| crystal | system | method | remark | free energy of reaction (each gas at 1 bar, 25 °C) [eV] | free energy of reaction (each gas at 1 bar, 400 °C) [eV] | free energy of reaction (each gas at 1 bar, 900 °C) [eV] |
|---|---|---|---|---|---|---|
| hydrogenated a-SiC containing 42 atom % H (Si40C44H60 supercell) | reaction Si-C + CH3OH → Si-OCH3 + H-C of one molecule with one Si-C bond, at one 1.91 Å bond picked for a low transition state, with the attacked Si bonded to 1 H and 3 C, and the leaving C to 1 H and 3 Si at angles of 101°, 103° and 131° to the bond | r²SCAN+rVV10 | this method missed its lab check on reaction energies; the glass is a bond-switching model | -0.68 | 0.06 | 1.00 |